Simulation summary

r2SCAN gives a regular Si-Si bond near the SiO₂/Si₀.₇₅Ge₀.₂₅(001) interface with Si₀.₇₅Ge₀.₂₅ strained to Si (1.5 Å into the Si0.75Ge0.25 from interface 1, total charge 0, reaction: Si-Si + H2O → Si-OH + H-Si) (remark: one path at one site in one model; not checked against measurements) an EIS relative to neutral site + H₂O(g) of -0.21 eV and a final-state energy relative to the isolated neutral site and gas-phase H₂O of -0.24 eV. HISS predicts that O vacancy in the vicinity of the a-SiO₂/a-HfO₂ interface (1.3 Å into the amorphous HfO2 from interface 2, total charge 0, reaction: the O vacancy + H2 → 2 H on its cations) (remark: one path at one site in one model; not checked against measurements) has an EIS relative to neutral site + H₂(g) of 1.50 eV, a transition-state energy relative to the isolated neutral site and gas-phase H₂ of 1.72 eV and a final-state energy relative to the isolated neutral site and gas-phase H₂ of -0.87 eV. r2SCAN gives interstitial C near the SiO₂/4H-SiC interfaces on both polar faces (model 3) (3.6 Å into the 4H-SiC from interface 2, the C face, (000-1), of 4H-SiC against SiO2, bonded to 1 C + 3 Si at charge +2, bonded to 1 C + 3 Si at charge -2) (remark: one site in one model; includes a wider rearrangement of the stack; its depth differs with its charge; the same calculation in HSE06 missed its lab check) a U_eff = E(q+1) + E(q−1) − 2E(q) at q = 0 of 0.03 eV. r2SCAN gives W in place of Ru at the RuAl(110) / TiN(111) (N-terminated) coincidence interface (substituting for Ru 0.6 Å from the interface plane, one solute atom per 1.64 nm², matched at 13:21 surface cells, rotated by 11.3°, TiN strained by 1.7% and -1.2%) (remark: not checked against measurements; an idealized interface, with no sites tried inside the TiN) a segregation energy relative to a substitutional site in bulk RuAl (negative = favorable segregation) of -1.21 eV. PBEsol on HSE06 geometries predicts that a Mn-on-Ti substitution in anatase (titanium dioxide) (charge -1, spin 2, about D2d symmetry, nucleus: O with 2 Ti at 1.85 to 1.92 Å and 1 Mn at 2.02 Å, 2.02 Å from the atom with the most spin, mean of 4 alike) has an isotropic ¹⁷O hyperfine constant A_iso of -10.1 MHz, an A_dip(¹⁷O) (A∥ = A_iso + 2A_dip) of -0.56 MHz, a CQ(¹⁷O) of -1.69 MHz and a ∫(ρ↑ − ρ↓) dV over the atom's Voronoi cell of 0.042 electrons. r2SCAN+rVV10//rev-vdW-DF2 gives the reaction Ni(Me-amd)* → Ni* + Me-amd* on Si-terminated NiSi2(111) precovered with 15.6 Ni per nm² (1.15 nm² cell, Me-amd: N,N'-dimethylacetamidinate) (remark: this method puts whole depositions too far uphill) a reaction energy for separately adsorbed reactants and products of 0.34 eV. HSE06 gives Cr on W's site in free-standing monolayer 2H-WTe2 (remark: such sites, shapes and spins missed their lab check) a nearest-neighbour Cr–Te distance in charge state +1 of 2.68 Å, a Bader charge of Cr for the defect in charge state +1 of 0.84 e, a nearest-neighbour Cr–Te distance in charge state 0 of 2.69 Å, a Bader charge of Cr for the defect in charge state 0 of 0.85 e, a nearest-neighbour Cr–Te distance in charge state -1 of 2.64 Å and a Bader charge of Cr for the defect in charge state -1 of 0.87 e. HSE06 ΔSCF on r2SCAN+rVV10 geometries predicts that an N atom (in H3N2; bonded to 2 H and N, and to In of the surface) of the adsorbed product of the step N2H4 → NHNH2* + H* (N2H4 dissociates at a bond to H) on pristine InAs (110) facet (adsorption density 0.64 nm⁻²) (remark: its lab check passed, but had no case like this; the product may have lower forms) has an EB(N 1s) (adsorbate-free surface E_vac = 0, calibrated to one experimental line) of 404.74 eV. r2SCAN predicts that the C-O pair (interstitial C and interstitial O) in cobalt (Co) (Fm3̄m) (108 atoms in the defect-free supercell) (remark: not checked against measurements; r2SCAN overstates cobalt's moment) has a binding energy of the lowest-energy configuration found (positive = attractive) of 0.034 eV. r2SCAN predicts that a N-on-S substitution neighboring a P-on-S substitution in 2H-molybdenum disulfide (P6₃/mmc) (2H polytype, at the measured lattice, charge 0, C3v symmetry, local vibrational mode: the 2nd highest of 2) (remark: the structure may be metastable in r2SCAN) has an ω_harm of 530 cm^-1 and a harmonic vibrational frequency with the defect's ¹⁴N replaced by ¹⁵N of 518 cm^-1. r2SCAN+rVV10 with HSE06 band edges predicts that Zr on Al's site in Al2SbAs (P-4m2) (an ordered alloy, in the growth that favours it most, with chemical potentials relative to the elements of -1.66 eV for Zr and -0.15 eV for Al) (remark: not checked against measurements) has an E_form at the VBM (q = +1) of 1.48 eV, an E_form at the VBM (q = -1) of 4.25 eV and a formation energy (EF = Eg/2) of 2.14 eV. RPBE//rev-vdW-DF2 predicts that SiH₃N(CH₃)₂(ads) → SiH₂N(CH₃)₂(ads) + H(ads) on TiSi₂(111) (C54 phase, Si termination, Cl precoverage 10.3 nm⁻²) (surface cell area 1.36 nm²) (remark: the layer has a lower arrangement that the search missed; the surface itself rearranges; counts from the reactant's rearranged layer; the top may be too high, as its layer is in a higher form than the reactant's; may include a further rebuilding of the surface; it binds differently on the clean surface) has a TS energy shift, covered minus clean surface, gas-referenced of 2.70 eV. r2SCAN predicts that a Ca-on-Al substitution in Al₇BN₈ (Cm) (chemically ordered alloy, 4b site, 4 N neighbors, mean bond length 1.90 Å) (remark: this charge state isn't settled) has a local magnetic moment on the Ca atom in charge state +2, within its PAW sphere of 0.04 μB. HSE06 on r2SCAN geometries gives bromine-doped R3m InGaZnO₄ with a dopant concentration of 3.1×10²¹ cm⁻³ (6.25% of the oxygen sites) (Ga and Zn separated into different layers, periodic neutral dopants, 1Ga+3Zn neighbor site, undoped r2SCAN lattice parameters, site sym. 3m, w/o SOC) (remark: not checked against measurements; the structure may be peculiar to so small a cell) a Fermi energy measured from the bottom of the conduction band for rigid filling of the undoped host bands with as many electrons of 2.006 eV and an electronic density of states at EF from the undoped band structure, rigidly filled with the same number of conduction electrons of 3.2e+21 per eV per cm³. r2SCAN gives an O atom (bonded to 2 In and 1 Ga; 2.95 Å from the defect) at interstitial H (charge -1; as H on metal; nearest metals Zn at 1.8 Å, In at 1.8 Å, Zn at 3.2 Å, Ga at 3.4 Å and Ga at 3.7 Å) in amorphous In-Ga-Zn oxide (In:Ga:Zn = 4:1:1) (remark: such values missed their lab check; a learned potential made the glass; usually not the lowest form at this charge; includes a lasting rearrangement of the glass; the sign means little, as η is near 1) a ¹⁷O quadrupolar coupling constant C_Q of 3.45 MHz and a quadrupolar asymmetry parameter ηQ of 0.92. r2SCAN+rVV10 gives antipolar Pbca-HfO₂ with 6.25% of the host cations replaced by lutetium and 1.56% of the oxygen sites left vacant to compensate (Hf₃₀Lu₂O₆₃ SQS supercell, one configuration, matched to the polar phase's (111) plane at +2% biaxial strain, own lowest-energy orientation) a cell volume normalised by the number of cation sites of 33.97 Å3 and an average biaxial film stress σf (compressive negative) of 7.7 GPa. r2SCAN gives H at an interstitial site in amorphous In-Hf oxide (In:Hf = 5:1 at. ratio) (charge state +1, H forms a hydroxyl on an O with one Hf (2.18 Å) and two In neighbours (2.21, 2.34 Å), nearest other O 1.54 Å from H) (remark: a learned potential made the glass; this method's wavenumbers just missed their lab check) a ν_O-H (harmonic) of 2762 cm^-1, an oxygen–hydrogen bond length of 1.014 Å and a Bader charge on H of 0.60 e. r2SCAN+rVV10 gives a shorted FeCAP made of (001)-oriented Pca21 Hf₀.₅Zr₀.₅O₂ and (111)-oriented, hafnium-terminated HfN electrodes (8 cation planes thick, ordered alloy, rock-salt HfN strained to fit the film, abrupt single-domain model, polarization counted from cubic fluorite, polarized from bottom to top, with one O moved from the film's outermost layer into the electrode at the top interface, one per 79 Å², neutral cell, planes counted from the interface that the polarization points away from) (remark: not checked against measurements; the electrode is strained by up to 5.3%; the film became distorted at an interface) a DOS at the Fermi level in cation layer 7 of 0.080 per eV per cation and a DOS at the Fermi level in cation layer 8 of 0.31 per eV per cation. rev-vdW-DF2 in Quantum ESPRESSO on VASP's geometries gives a bilayer of GaSe-type In2SSe (S-In-In-Se from the bottom) in AbbA BccB stacking (stacking sequence read from the bottom up, capital letters denote anions) (remark: not checked against measurements; a Janus layer's step is sensitive to this code's pseudopotentials) a potential step ΔV (upper minus lower vacuum) of 267.0 mV. rev-vdW-DF2 predicts that the TS for inward diffusion of N into the stepped Mo(321) surface (Γ_N = 5.4 nm⁻² (3 atoms per cell), only the most weakly bound adatom displaced, between the most stable site 0–2.15 Å deep and the most stable site 2.15–4.3 Å deep) has a maximum displacement of a substrate atom due to all N atoms in the supercell of 0.63 Å and a host deformation energy E_def (per cell, all N atoms combined) of 2.32 eV. r2SCAN ΔSCF on r2SCAN+rVV10 geometries predicts that a W atom (in F4W; bonded to 4 F, and to 2 N of the surface) of reacted WF6 (split into F4W (on N) and 2 × F (on Si)) on clean (101̄0) surface of β-Si₃N₄ (adsorption density 0.76 nm⁻²) (remark: not checked against measurements; other products may be lower; less sure for a transition metal in a compound) has an initial-state contribution to the W 4f7/2 core-level shift relative to W bonded to 6 F in gas-phase WF₆ of -1.20 eV. r2SCAN+rVV10//rev-vdW-DF2 gives the splitting of surface-bound CH₃OH into surface-bound CH₂OH and one hydrogen adatom on rhodium (211) precovered with methylcyclopentadienyl at an areal density of 1.7 nm⁻² (surface cell area 1.78 nm²) (remark: the same calculation in rev-vdW-DF2 missed its lab check on clean surfaces' barriers; the layer has a lower arrangement that the search missed; the slab's lower magnetic state isn't used; the clean surface's cell may differ in width) a TS energy shift, covered minus clean surface, gas-referenced of 0.13 eV. TASK gives N_O near the a-HfO₂/a-In₃GaZn₂O₈ interface (6.4 Å into the a-In₃GaZn₂O₈ from interface 1) (remark: one site in one model; a metastable level in HSE06; the glass itself may hold the carrier; includes a wider rearrangement of the stack; the same calculation in HSE06 missed its lab check) a (+3/+2) charge transition level above the VBM of amorphous In₃GaZn₂O₈ of 0.58 eV. r2SCAN gives Ga on a lattice site neighboring a F interstitial defect in germanium (Ge) (at the measured lattice, charge 0, atom: Ge with 1 F at 1.86 Å and 3 Ge at 2.42 to 2.43 Å, 1.9 Å from the defect) a ground-state partial charge on germanium from Bader analysis of 0.44 e and a change in Ge Bader charge relative to the perfect crystal of 0.44 e. optB86b-vdW on r2SCAN geometries predicts that Os migration by the interstitial mechanism in W2C (P-31m) (remark: not checked against measurements) has an Em in the (001) plane of 0.51 eV, an activation energy for migration in three dimensions of 1.77 eV and a solution energy at the highest saddle point, relative to bulk Os of 6.37 eV. HSE06 on r2SCAN geometries predicts that a Ga atom (bonded to 4 O; 1.62 Å from the defect) at an O vacancy with one H 3.2 Å away (charge -1; as H on metal; the missing O was bonded to 3 Ga; the metals nearest to the vacant site are Ga at 1.6 Å, In at 1.8 Å, Ga at 2.1 Å, Ga at 3.1 Å and Ga at 3.4 Å) in amorphous In-Ga oxide (In:Ga = 1:5) (remark: such values missed their lab check; a learned potential made the glass; metals trap two of the electrons, and in HSE06 such forms are almost never as stable as charge +1) has a quadrupole interaction constant C_Q of the ⁷¹Ga nucleus of -21.8 MHz. HSE06 predicts that a N-on-O substitution neighboring an Y-on-Zr substitution in ordered Hf₀.₅Zr₀.₅O₂ (Pc) (polar orthorhombic phase, Hf and Zr in alternate (001) planes, charge +1, spin 1/2, on the O site with 2 Hf and 1 Zr at a mean 2.11 Å, about C1 symmetry, nucleus: Y with 7 O at 2.15 to 3.02 Å and 1 N at 2.62 Å, part of the defect, 2.62 Å from the atom with the most spin) has a ∫(ρ↑ − ρ↓) dV over the atom's Voronoi cell of 0.022 electrons, a PAW-sphere s spin population of the atom of 0.003 electrons, a site-projected net spin of p character (PAW sphere) of 0.014 electrons, an integrated d spin density inside the atomic PAW sphere of 0.015 electrons and a f component of the site's PAW-sphere spin magnetisation of 0.003 electrons. G0W0 from r2SCAN + r2SCAN relaxation energies predicts that an Au-on-Mg substitution in ordered Mg₀.₅Zn₀.₅O (Pmc2₁) (chemically ordered alloy) (remark: spin-orbit coupling matters here, and is left out; less sure for a partly filled d or f shell; the host's gap may be too narrow; not converged with the cell's size; not checked against measurements) has an acceptor ionization energy (0/-) of 2.39 eV. r2SCAN molecular dynamics predicts that the recoil ejection of GaF from the surface of rearranged form of fluorinated β-Ga2O3(010), with terminal F and bridging F (14.49 eV recoil along the outward surface normal applied to GaF as a unit, bridging ligands included, 2 Ga-O, 3 Ga-F and 1 F-Ga surface bonds, Ga 1.57 Å beneath the topmost atom, 1.37 nm² supercell, T = 0 K, single MD trajectory, fragment taken as the kicked atoms with any ligands carried along, less any that detached) has a m_sph of the departing fragment at t = 9.47 fs of 0.00 μB, a m_sph of the departing fragment at t = 20.1 fs of 0.00 μB, a m_sph of the departing fragment at t = 32.06 fs of 0.00 μB, a m_sph of the departing fragment at t = 44.54 fs of 0.00 μB, a m_sph of the departing fragment at t = 62.05 fs of 0.00 μB and a m_sph of the departing fragment at t = 83.26 fs of 0.00 μB. CCSD(T)//ωB97X-D3(BJ) gives the gas-phase dissociation TaClBr4 → TaClBr3 + Br (remark: not checked against measurements) a D_0 of 2.83 eV. optB86b-vdW predicts that a bilayer of GaSe-type GaInSe2 (Se-In-Ga-Se from the bottom) on GaSe-type GaInSe2 (Se-Ga-In-Se from the bottom) in AbbA AbbA stacking (sites lettered from the bottom, anions in capitals) (remark: not checked against measurements; sensitive to the choice of valence shells) has an energy difference ΔE from the AbbA BccB stacking order of 77.16 meV per unit cell and an interlayer spacing d (between the facing atomic planes) of 3.741 Å. LAK on r2SCAN geometries predicts that an In atom (bonded to 5 O; 3.37 Å from the defect) at interstitial H (charge -1; as H on metal; nearest metals In at 1.9 Å, Ga at 1.9 Å, Zn at 2.6 Å, Ga at 2.8 Å and Zn at 3.1 Å) in amorphous In-Ga-Zn oxide (In:Ga:Zn = 1:4:1) (remark: such values missed their lab check, which had only other elements; a learned potential made the glass; usually not the lowest form at this charge; includes a lasting rearrangement of the glass) has a nuclear quadrupole interaction constant C_Q(¹¹⁵In) of -156 MHz.